First-principles data

(010)-oriented Ni2Pt2MoTi surface [Cm, monoclinic], 8.2 Å slab / DFT (PBEsol) / DOS near EF (about ±0.2 eV): 0.846 states/eV per atom